formula & case & method & remark & Ta 4f7/2 binding energy (referenced to the Fermi level, calibrated to one measured line) [eV] & ΔE$_B$(Ta 4f7/2) relative to the substrate line [eV] \\
\hline
clean (110) surface of tantalum & surface Ta atom (bonded to 10 Ta, and to Ru of the adsorbate; level with the adsorbate-free surface's top heavy atom; one of 2 alike) beside the adsorbed product of the step RuCp2 → Ru(C5H5)* + C5H5*, surface concentration Γ = 0.81 nm⁻² & PBEsol ΔSCF on r2SCAN+rVV10 geometries & its lab check passed, but had no case like this; the product may have lower forms & 21.82 & 0.25 \\